Computed values

With rev-vdW-DF2//r2SCAN+rVV10, we obtain for the reaction Ga* + 3 F* + 3 Zn(C2H5)2(g) → Ga vacancy + Ga(C2H5)3(g) + 3 ZnF(C2H5)(g) at a top Ga atom (originally bonded to 3 F and 2 O) on fluorinated β-Ga₂O₃(010) with 11.6×10¹⁴ F/cm² (1.37 nm^2 surface supercell) (remark: r2SCAN+rVV10 missed its lab check on which materials etch; the surface is metastable, as it has a lower form) a ΔE_rxn per atom removed (overall reaction) of 3.17 eV.
With DFT-LDA, we obtain for tetragonal (P42/nmc) ZrO2 with La on 6.25% of the cation sites and Ta on 6.25% of the cation sites (clamped to the polar phase's (001) plane at 0% biaxial strain, in its own lowest orientation, one quasi-random Zr28La2Ta2O64 cell) (remark: not checked against measurements) a mean high-frequency relative permittivity of 5.54.
Calculations on a W atom (bonded to 6 C, and to Mg of the surface) of intact adsorbed W(CO)6 on bare MgO (100) substrate (surface concentration Γ = 0.71 nm⁻²) with r2SCAN+rVV10 yield a minimum W–C bond length of 2.00 Å, a longest W–C bond of 2.28 Å, an adsorbate–substrate bond distance d(W–Mg) of 3.40 Å and a height along the surface normal, measured from the adsorbate-free slab's topmost heavy atom of 3.3 Å.
With HSE06 hybrid DFT, we obtain for a lithium interstitial defect in diamond cubic Si (remark: a lower state may be missing; this method missed its lab check) a highest stable charge q of 1 e and a lowest value of q among the stable charge states of 0.00 e.
Calculations on a substitutional arsenic impurity at the silicon site neighboring a hydrogen interstitial defect in alpha-quartz SiO₂ (charge -1, spin 1/2, about C1 symmetry, nucleus: O with 1 Si at 1.58 Å and 1 As at 1.92 Å, 1.92 Å from the atom with the most spin) with DD-PBE0 on HSE06 geometries (remark: this charge is never the stable one; the sign means little, as η is near 1) yield a CQ(¹⁷O) of -3.63 MHz.
With a collision-limit estimate on ωB97M-V//PBE0-D3(BJ), we obtain for the gas-phase reaction AuCl(PMe3) → AuCl + PMe3 (remark: not checked against measurements) a log10 of the upper-bound first-order rate constant (s⁻¹) in the high-pressure limit at 200 °C of -12.9, a log10 of the upper-bound first-order rate constant (s⁻¹) in the high-pressure limit at 300 °C of -7.5 and a log10 of the upper-bound first-order rate constant (s⁻¹) in the high-pressure limit at 400 °C of -3.7.
Calculations on a regular Si-Si bond with added 2 H near the interface of SiO2 on Si(001) (d_int = 0.2 Å (in a-SiO₂, from interface #2)) with HISS (remark: one site in one model; shallow levels aren't counted) yield a thermodynamically stable charge state across the entire band gap of Si of 0.00 e.
With scalar-relativistic ωB97M-V, we obtain for the F–Fe pair (neutral atoms, isolated) (lowest electronic state found, head-on collision, vs. center-of-mass energy) (remark: not checked against measurements) a minimum approach distance at an energy of 1000 eV of 0.3918 Å and a minimum approach distance at an energy of 3000 eV of 0.2455 Å.
Calculations on a tin vacancy in rutile SnO₂ (charge -2, spin 1, about Ci symmetry, nucleus: O with 2 Sn at 2.07 to 2.10 Å, with the most spin, mean of 2 alike) with r2SCAN on HSE06 geometries (remark: this charge is never the stable one) yield a CQ(¹⁷O) of -12.9 MHz and a Voronoi atomic spin population ρ of 0.849 electrons.
Calculations on the aqueous cleavage of the Si-O bond of Si(OH)3-OH by HF (no further explicit waters, etchant at 1 mol/L, associative path) with r2SCAN-D4/SMD//B3LYP-D4 (remark: this method missed its lab check; the change with temperature is unreliable) yield a log10 of the per-bond transition state theory rate in s⁻¹ at 80 °C in 1 M etchant of -1.2.
With PBEsol ΔSCF on r2SCAN+rVV10 geometries, we obtain for a surface Hf atom (bonded to 6 O and H; 3.3 Å below the adsorbate-free surface's top heavy atom) beside intact adsorbed SiH3(NiPr2) on OH-terminated amorphous HfO₂ (6.7 OH nm⁻²) (surface concentration Γ = 0.84 nm⁻²) (remark: its lab check passed, but had no case like this; one small patch, and a learned potential made the glass; its calibration, in a metal, may not carry over; less sure for a transition metal in a compound) a binding energy Eb of the hafnium 4f7/2 level with respect to the vacuum level of the surface without adsorbates (calibrated to one measured line) of 20.36 eV.
Calculations on the gas-phase dissociative ionization e⁻ + SnH3Et → SnH2Et + H⁺ + 2 e⁻ with CCSD(T)//ωB97X-D3(BJ) (remark: not checked against measurements) yield an Eth (thermochemical, 0 K) of 16.83 eV.
With rev-vdW-DF2, we obtain for F in place of one Co atom 4.1 Å below the Al/Co-terminated CoAl(110) surface (F relaxes off the site) (remark: this method missed its lab check on pure metals) an E_sub (F from HF(g) − ½ H₂(g), Co to FM bulk Co) of 2.36 eV.
Calculations on H-H bond scission in adsorbed H₂ to give 2 H* on Rh(211) precovered by 15.0 H nm⁻² (cell cross-section 1.07 nm^2) with rev-vdW-DF2 (remark: this method missed its lab check on clean surfaces' barriers; getting through the layer probably has a higher barrier; the top lies below the separated reactants or products) yield an ETS − E(separately adsorbed products) of 0.62 eV and an apparent activation energy relative to the gas-phase reactant of -0.11 eV.
With HSE06 on r2SCAN geometries, we obtain for an O atom (bonded to 2 Ga and 1 Zn; 2.84 Å from the defect) at an O vacancy holding one H (charge -1; as H on metal; the missing O was bonded to 2 In and 1 Ga; nearest metals Ga at 1.9 Å, In at 2.0 Å, In at 3.1 Å, Zn at 3.1 Å and In at 3.8 Å) in amorphous InGaZnO₄ with a low mass density of 4.75 g cm⁻³ (remark: such values missed their lab check; a learned potential made the glass; it may ionize in a larger cell; metals trap two of the electrons, and in HSE06 such forms are almost never as stable as charge +1) an electric quadrupole coupling constant C_Q of the O-17 nucleus of 5.32 MHz.
With transition-state theory on optB88-vdW//r2SCAN+rVV10, we obtain for the reaction O-H* + Mo(PhEt)2 → O-Mo(PhEt)(PhEt·H)* (Mo(PhEt)2 = bis(ethylbenzene)molybdenum) at a full inhibitor layer of (dimethylamino)trimethylsilane (bound by SiMe3(NMe2) + H* → SiC3H9* + C2H7N; 2.7 per nm²), less one molecule per cell, on amorphous Al₂O₃ surface with an OH density of 7.2 nm⁻² (cell footprint 1.11 nm², gas pressure set to 10 Pa) (remark: not checked against measurements; crowded by its periodic images; one patch of a glass that a learned potential made; the slab has a lower form; with estimated vibrations) a kB T² d ln k/dT for the reaction from the adsorbed state at 250 °C of 1.55 eV, a log10 of the first-order rate constant for reaction of the adsorbed species, in s⁻¹, at 250 °C of -2.7 and a log10 of the forward turnover frequency in s⁻¹ at 250 °C, neglecting the reverse reaction of -5.7.